DFT results

compound	functional	remark	result
P63/mmc Mg(0001) on Pm-3m ScRh3(111)	r2SCAN+rVV10	-	work of separation 2.74 J/m²; shortest distance across 2.53 Å; contact potential -0.438 eV
Ir₂P(100) deposited on WO₃(001)	r2SCAN+rVV10 with HSE06 band edges	this method failed a lab check: a barrier's change between two metals on one substrate	electron barrier -0.328 eV; hole barrier 1.99 eV
Gd3Si5 on BeTe(110)	r2SCAN	-	interface energy -0.0905 J/m²
PtSi on Si(001), with segregated Al	r2SCAN	-	interface energy 0.633 J/m²